## Ca9(HTe)(OH)17 [R3m]
r²SCAN+rVV10 results
E_exf: 13.9 meV/Å^2